W2TiMoS8 (space group P3m1) | r²SCAN+rVV10 | atomic volume 18.4 Å^3/atom
YNbN2 (space group P63/mmc) | PET-OMat-S (machine-learned potential) (remark: without LO-TO splitting) | top zone-centre optical mode 616 cm-1